Calculated properties

With r2SCAN+rVV10, we obtain for the reaction HfCl3* + F* → Hf vacancy + HfFCl3(g) at a top Hf atom (originally bonded to 6 F) on (100) HfF4 surface (1.52 nm² cell) (remark: not checked against measurements; a state may be metastable) an E_des of the etch product of 3.01 eV. With PBEsol on HSE06 geometries, we obtain for a vacancy of Zn next to interstitial H in wurtzite ZnO (P63mc) (charge +1, spin 1, about Cs symmetry, nucleus: Zn with 4 O at 1.94 to 2.02 Å, 2.02 Å from the atom with the most spin, mean of 2 alike) (remark: the isotropic part lacks core polarization) an isotropic hyperfine coupling constant of ⁶⁷Zn of -6.94 MHz and a Zn-67 anisotropic HFCC A_dip (A∥ = A_iso + 2A_dip) of 0.95 MHz. Calculations on the gas-phase reaction Hf(CH3O)3Cp + C6H5OH → Hf(OC6H5)(CH3O)3 + CpH (second reactant: a molecular model of a phenolic hydroxyl; surface modeled: an oxidised carbon mask, or a resist) with PW6B95-D3(BJ)//ωB97X-D3(BJ) (remark: not checked against measurements; part of the path wasn't followed, so the barrier may be higher) yield an enthalpy barrier at 298 K with respect to the free reactants on the singlet potential energy surface of 57.2 kJ mol⁻¹. Calculations on an O dangling bond backed by one Al near the amorphous Al2O3/monolayer MoS2 interface (0.3 Å into the amorphous Al2O3 from interface 2, Fermi level at the VBM of monolayer MoS2, against H2 molecules) with HISS (remark: one site in one model; includes a wider rearrangement of the stack; not converged with the cell's size; not checked against measurements) yield a formation energy starting from the H-saturated site, charge state q = +1 of 0.85 eV. With HSE06 at r2SCAN's lattice, we obtain for a native silicon interstitial paired with substitutional bismuth in Si (silicon) (charge +1, Cs symmetry, atom: the defect's Si, with 6 Si and 1 Bi as neighbours) an Einstein wavenumber ν̃_E in the stiffest direction with the remaining atoms held fixed (supercell of 64 sites, one k-point) of 339 cm⁻¹. With ωB97M-V//ωB97X-D3(BJ), we obtain for the gas-phase ion-pair formation e⁻ + ZrCl4(NCMe) → ZrCl4⁻ + MeCN⁺ + e⁻ (NCMe: acetonitrile) (remark: not checked against measurements) a thermochemical threshold at 0 K of 10.90 eV. Calculations on a polar o-phase (Pca21) HfO2 (111) film with 5 layers of metal ions and vacuum on both sides (polar axis c, 1×2 cell, with 3 × (F⁻ added on the positive face and O replaced by F on the negative face) per 90 Å² cell) with r2SCAN+rVV10 (remark: the same calculation in HSE06 missed its lab check; the k-mesh can miss a band edge) yield an ionisation potential from the bulk valence band maximum at the positively polarised face of 7.36 eV and a bulk-referenced ionization potential of the negatively polarized surface of 6.64 eV. With HSE06 on r2SCAN+rVV10 geometries, we obtain for Hf0.5Zr0.5O2 (polar orthorhombic Pca2₁) doped with Sc on 6.25% of the cation sublattice and charge-balanced by vacancies on 1.56% of O sites ((111) film at +1% biaxial strain, one quasi-random Hf15Zr15Sc2O63 cell) (remark: not checked against measurements) a calculated band gap (counting any defect levels) of 5.04 eV.